Simulation summary

compound  space group  theory  remark  energy of mixing ΔE$_{mix}$ (reference states: PbS and SnS, both in space group Fm$\bar{3}$m) [meV atom⁻¹]
cubic Sn$_{3}$PbS$_{4}$  Pm$\bar{3}$m, #221  SevenNet-0 (machine-learned potential)  doubtful: the cell and its end members may not have kept one structure  1.112
SnPbS2  P4/mmm  PET-OMAD-S (machine-learned potential)  doubtful: the cell and its end members may not have kept one structure  3.717
cubic SnPb$_{3}$S$_{4}$  Pm$\bar{3}$m, #221  revPBE  doubtful: it includes the strain energy of another functional's geometry  4.934